DFT results

r²SCAN+rVV10 predicts that ordered Cs₀.₅Rb₀.₅H [P4/mmm] has an E_f of -0.27 eV/atom.